DFT results

r²SCAN+U predicts that trigonal ZnCoPuO6 (No. 163) has a zz component of the Zn electric-field-gradient tensor in its principal axis system of -0.63 ×10²¹ V/m², an asymmetry parameter of the electric field gradient at Zn of 0.00, a magnitude of e²qQ/h at the Zn site of 1.87 MHz, a Zn NQR frequency ν_NQR (highest line) of 0.561 MHz, a zz component of the Co electric-field-gradient tensor in its principal axis system of -2.74 ×10²¹ V/m² and an asymmetry parameter of the electric field gradient at Co of 0.00. DFT (r2SCAN) predicts that tetragonal Li2LaAcF8 (No. 82) has a zz component of the La electric-field-gradient tensor in its principal axis system of -7.11 ×10²¹ V/m², an asymmetry parameter of the electric field gradient at La of 0.00, a magnitude of e²qQ/h at the La site of 35.4 MHz, a La NQR frequency ν_NQR (highest line) of 7.59 MHz, a zz component of the Ac electric-field-gradient tensor in its principal axis system of -22.2 ×10²¹ V/m² and an asymmetry parameter of the electric field gradient at Ac of 0.00. DFT (r2SCAN) gives Ba2SrAl2Sn2 (Immm) a zz component of the Ba electric-field-gradient tensor in its principal axis system of 1.75 ×10²¹ V/m², an asymmetry parameter of the electric field gradient at Ba of 0.46, a magnitude of e²qQ/h at the Ba site of 9.98 MHz, a Ba NQR frequency ν_NQR (highest line) of 5.16 MHz, a zz component of the Sr electric-field-gradient tensor in its principal axis system of -1.39 ×10²¹ V/m² and an asymmetry parameter of the electric field gradient at Sr of 0.91. DFT (r2SCAN) predicts that hexagonal InTaS2 (No. 187) has a zz component of the In electric-field-gradient tensor in its principal axis system of 6.21 ×10²¹ V/m², an asymmetry parameter of the electric field gradient at In of 0.00, a magnitude of e²qQ/h at the In site of 116 MHz, an In NQR frequency ν_NQR (highest line) of 19.3 MHz, a zz component of the Ta electric-field-gradient tensor in its principal axis system of -10.5 ×10²¹ V/m² and an asymmetry parameter of the electric field gradient at Ta of 0.00. r²SCAN+U gives NiSc2NpO8 (C2/m) a zz component of the Ni electric-field-gradient tensor in its principal axis system of 6.66 ×10²¹ V/m², an asymmetry parameter of the electric field gradient at Ni of 0.15, a magnitude of e²qQ/h at the Ni site of 26.1 MHz, a Ni NQR frequency ν_NQR (highest line) of 13.1 MHz, a zz component of the Sc electric-field-gradient tensor in its principal axis system of -2.84 ×10²¹ V/m² and an asymmetry parameter of the electric field gradient at Sc of 0.94. DFT (r2SCAN) gives tetragonal ScMnCoGe2 (No. 119) a zz component of the Sc electric-field-gradient tensor in its principal axis system of -0.28 ×10²¹ V/m², an asymmetry parameter of the electric field gradient at Sc of 0.00, a magnitude of e²qQ/h at the Sc site of 1.50 MHz, a Sc NQR frequency ν_NQR (highest line) of 0.321 MHz, a zz component of the Mn electric-field-gradient tensor in its principal axis system of 1.54 ×10²¹ V/m² and an asymmetry parameter of the electric field gradient at Mn of 0.00. DFT (r2SCAN) predicts that orthorhombic NaGaF4 (No. 60) has a zz component of the Na electric-field-gradient tensor in its principal axis system of 1.71 ×10²¹ V/m², an asymmetry parameter of the electric field gradient at Na of 0.61, a magnitude of e²qQ/h at the Na site of 4.29 MHz, a Na NQR frequency ν_NQR (highest line) of 2.27 MHz, a zz component of the Ga electric-field-gradient tensor in its principal axis system of -9.45 ×10²¹ V/m² and an asymmetry parameter of the electric field gradient at Ga of 0.06. DFT (r2SCAN) predicts that tetragonal TaNi5Zn4 (No. 123) has a zz component of the Ta electric-field-gradient tensor in its principal axis system of -5.96 ×10²¹ V/m², an asymmetry parameter of the electric field gradient at Ta of 0.00, a magnitude of e²qQ/h at the Ta site of 457 MHz and a Ta NQR frequency ν_NQR (highest line) of 97.9 MHz. r²SCAN+rVV10 predicts that tetragonal Sn3Sb2As (No. 139) has a zz component of the Sb electric-field-gradient tensor in its principal axis system of -0.69 ×10²¹ V/m², an asymmetry parameter of the electric field gradient at Sb of 0.00, a magnitude of e²qQ/h at the Sb site of 9.02 MHz, a Sb NQR frequency ν_NQR (highest line) of 2.71 MHz, a zz component of the As electric-field-gradient tensor in its principal axis system of 2.86 ×10²¹ V/m² and an asymmetry parameter of the electric field gradient at As of 0.00. r²SCAN+rVV10 gives monoclinic C8H11FN6O7 (No. 9) a zz component of the F electric-field-gradient tensor in its principal axis system of 28.6 ×10²¹ V/m² and an asymmetry parameter of the electric field gradient at F of 0.09. DFT (r2SCAN) gives orthorhombic EuH2 (No. 62) a zz component of the Eu electric-field-gradient tensor in its principal axis system of -6.69 ×10²¹ V/m², an asymmetry parameter of the electric field gradient at Eu of 0.94, a magnitude of e²qQ/h at the Eu site of 146 MHz and a Eu NQR frequency ν_NQR (highest line) of 39.0 MHz. DFT (r2SCAN) gives orthorhombic CaMgInSn (No. 47) a zz component of the Sn electric-field-gradient tensor in its principal axis system of 15.8 ×10²¹ V/m² and an asymmetry parameter of the electric field gradient at Sn of 0.84. DFT (r2SCAN) gives Be2SnSiP4 (I-4) a zz component of the Sn electric-field-gradient tensor in its principal axis system of -0.78 ×10²¹ V/m², an asymmetry parameter of the electric field gradient at Sn of 0.00, a zz component of the Si electric-field-gradient tensor in its principal axis system of 0.53 ×10²¹ V/m², an asymmetry parameter of the electric field gradient at Si of 0.00, a zz component of the P electric-field-gradient tensor in its principal axis system of -7.24 ×10²¹ V/m² and an asymmetry parameter of the electric field gradient at P of 0.68. DFT (r2SCAN) predicts that Sr6Zn2N (P21/c) has a zz component of the Zn electric-field-gradient tensor in its principal axis system of 1.94 ×10²¹ V/m², an asymmetry parameter of the electric field gradient at Zn of 0.61, a magnitude of e²qQ/h at the Zn site of 5.72 MHz, a Zn NQR frequency ν_NQR (highest line) of 1.62 MHz, a zz component of the N electric-field-gradient tensor in its principal axis system of -0.57 ×10²¹ V/m² and an asymmetry parameter of the electric field gradient at N of 0.23. r²SCAN+U predicts that monoclinic MnSb2O6 (No. 12) has a zz component of the Mn electric-field-gradient tensor in its principal axis system of -0.91 ×10²¹ V/m², an asymmetry parameter of the electric field gradient at Mn of 0.04, a magnitude of e²qQ/h at the Mn site of 7.28 MHz and a Mn NQR frequency ν_NQR (highest line) of 2.18 MHz. DFT (r2SCAN) gives orthorhombic Ti6MoCo5 (No. 71) a zz component of the Mo electric-field-gradient tensor in its principal axis system of 1.36 ×10²¹ V/m², an asymmetry parameter of the electric field gradient at Mo of 0.29, a magnitude of e²qQ/h at the Mo site of 0.723 MHz and a Mo NQR frequency ν_NQR (highest line) of 0.214 MHz. DFT (r2SCAN) predicts that orthorhombic BaInSn2 (No. 62) has a zz component of the Ba electric-field-gradient tensor in its principal axis system of -2.41 ×10²¹ V/m², an asymmetry parameter of the electric field gradient at Ba of 0.16, a magnitude of e²qQ/h at the Ba site of 13.7 MHz, a Ba NQR frequency ν_NQR (highest line) of 6.89 MHz, a zz component of the In electric-field-gradient tensor in its principal axis system of 4.25 ×10²¹ V/m² and an asymmetry parameter of the electric field gradient at In of 0.88. DFT (r2SCAN) predicts that Rb2Pb(OH)6 (R-3) has a zz component of the Rb electric-field-gradient tensor in its principal axis system of -2.41 ×10²¹ V/m², an asymmetry parameter of the electric field gradient at Rb of 0.00, a magnitude of e²qQ/h at the Rb site of 7.79 MHz, a Rb NQR frequency ν_NQR (highest line) of 3.89 MHz, a zz component of the Pb electric-field-gradient tensor in its principal axis system of -5.77 ×10²¹ V/m² and an asymmetry parameter of the electric field gradient at Pb of 0.00. DFT (r2SCAN) predicts that hexagonal Ba3Rh2MoO9 (No. 194) has a zz component of the Rh electric-field-gradient tensor in its principal axis system of 1.20 ×10²¹ V/m², an asymmetry parameter of the electric field gradient at Rh of 0.00, a zz component of the Mo electric-field-gradient tensor in its principal axis system of 1.80 ×10²¹ V/m², an asymmetry parameter of the electric field gradient at Mo of 0.00, a magnitude of e²qQ/h at the Mo site of 0.957 MHz and a Mo NQR frequency ν_NQR (highest line) of 0.287 MHz. DFT (r2SCAN) predicts that tetragonal MnZn2 (No. 141) has a zz component of the Mn electric-field-gradient tensor in its principal axis system of 1.39 ×10²¹ V/m², an asymmetry parameter of the electric field gradient at Mn of 0.16, a magnitude of e²qQ/h at the Mn site of 11.1 MHz and a Mn NQR frequency ν_NQR (highest line) of 3.32 MHz. DFT (r2SCAN) predicts that wurtz-stannite Cu2MgSiS4 has a zz component of the Cu electric-field-gradient tensor in its principal axis system of -1.44 ×10²¹ V/m², an asymmetry parameter of the electric field gradient at Cu of 1, a magnitude of e²qQ/h at the Cu site of 7.66 MHz, a Cu NQR frequency ν_NQR (highest line) of 4.42 MHz, a zz component of the Mg electric-field-gradient tensor in its principal axis system of 0.52 ×10²¹ V/m² and an asymmetry parameter of the electric field gradient at Mg of 0.47. DFT (r2SCAN) gives tetragonal SrRh4B4 (No. 86) a zz component of the Sr electric-field-gradient tensor in its principal axis system of 7.87 ×10²¹ V/m², an asymmetry parameter of the electric field gradient at Sr of 0.00, a magnitude of e²qQ/h at the Sr site of 58.1 MHz, a Sr NQR frequency ν_NQR (highest line) of 9.68 MHz, a zz component of the Rh electric-field-gradient tensor in its principal axis system of 4.23 ×10²¹ V/m² and an asymmetry parameter of the electric field gradient at Rh of 0.63. r²SCAN+rVV10 predicts that monoclinic BaBiAlSe4 (No. 11) has a zz component of the Ba electric-field-gradient tensor in its principal axis system of -5.61 ×10²¹ V/m², an asymmetry parameter of the electric field gradient at Ba of 0.11, a magnitude of e²qQ/h at the Ba site of 32.0 MHz, a Ba NQR frequency ν_NQR (highest line) of 16.1 MHz, a zz component of the Bi electric-field-gradient tensor in its principal axis system of 24.7 ×10²¹ V/m² and an asymmetry parameter of the electric field gradient at Bi of 0.76. r²SCAN+rVV10 gives Ba2MgUSe5 (Cmc21) a zz component of the Mg electric-field-gradient tensor in its principal axis system of 2.00 ×10²¹ V/m², an asymmetry parameter of the electric field gradient at Mg of 0.48, a magnitude of e²qQ/h at the Mg site of 9.64 MHz and a Mg NQR frequency ν_NQR (highest line) of 2.78 MHz. DFT (r2SCAN) predicts that monoclinic Mg3Co2In7 (No. 15) has a zz component of the Co electric-field-gradient tensor in its principal axis system of -1.40 ×10²¹ V/m², an asymmetry parameter of the electric field gradient at Co of 0.69, a magnitude of e²qQ/h at the Co site of 14.2 MHz and a Co NQR frequency ν_NQR (highest line) of 2.90 MHz. DFT (r2SCAN) predicts that tetragonal NbPd5Cu2 (No. 139) has a zz component of the Nb electric-field-gradient tensor in its principal axis system of -2.96 ×10²¹ V/m², an asymmetry parameter of the electric field gradient at Nb of 0.00, a magnitude of e²qQ/h at the Nb site of 22.9 MHz, a Nb NQR frequency ν_NQR (highest line) of 3.82 MHz, a zz component of the Cu electric-field-gradient tensor in its principal axis system of -0.54 ×10²¹ V/m² and an asymmetry parameter of the electric field gradient at Cu of 0.00. DFT (r2SCAN) predicts that tetragonal ZrRh2Si2 (No. 139) has a zz component of the Zr electric-field-gradient tensor in its principal axis system of -1.95 ×10²¹ V/m², an asymmetry parameter of the electric field gradient at Zr of 0.00, a magnitude of e²qQ/h at the Zr site of 8.30 MHz, a Zr NQR frequency ν_NQR (highest line) of 2.49 MHz, a zz component of the Rh electric-field-gradient tensor in its principal axis system of 2.19 ×10²¹ V/m² and an asymmetry parameter of the electric field gradient at Rh of 0.00. DFT (r2SCAN) predicts that CsTlW2O8 (P-3m1) has a zz component of the W electric-field-gradient tensor in its principal axis system of 3.77 ×10²¹ V/m² and an asymmetry parameter of the electric field gradient at W of 0.00. DFT (r2SCAN) predicts that Sr2Ag3InSn4 (P-4m2) has a zz component of the Sr electric-field-gradient tensor in its principal axis system of 2.39 ×10²¹ V/m², an asymmetry parameter of the electric field gradient at Sr of 0.48, a magnitude of e²qQ/h at the Sr site of 17.6 MHz, a Sr NQR frequency ν_NQR (highest line) of 2.88 MHz, a zz component of the In electric-field-gradient tensor in its principal axis system of -5.69 ×10²¹ V/m² and an asymmetry parameter of the electric field gradient at In of 0.00. DFT (r2SCAN) predicts that monoclinic La2FeSi2 (No. 12) has a zz component of the Fe electric-field-gradient tensor in its principal axis system of -1.94 ×10²¹ V/m² and an asymmetry parameter of the electric field gradient at Fe of 0.80. DFT (r2SCAN) gives Mg2Pd5Ag (Pbam) a zz component of the Mg electric-field-gradient tensor in its principal axis system of -0.21 ×10²¹ V/m², an asymmetry parameter of the electric field gradient at Mg of 0.27, a magnitude of e²qQ/h at the Mg site of 1.03 MHz, a Mg NQR frequency ν_NQR (highest line) of 0.305 MHz, a zz component of the Ag electric-field-gradient tensor in its principal axis system of -5.84 ×10²¹ V/m² and an asymmetry parameter of the electric field gradient at Ag of 0.03. DFT (r2SCAN) gives Li3Y2ScS6 (C2/m) a zz component of the Y electric-field-gradient tensor in its principal axis system of 1.29 ×10²¹ V/m², an asymmetry parameter of the electric field gradient at Y of 0.07, a zz component of the Sc electric-field-gradient tensor in its principal axis system of -0.094 ×10²¹ V/m², an asymmetry parameter of the electric field gradient at Sc of 0.87, a magnitude of e²qQ/h at the Sc site of 0.502 MHz and a Sc NQR frequency ν_NQR (highest line) of 0.099 MHz.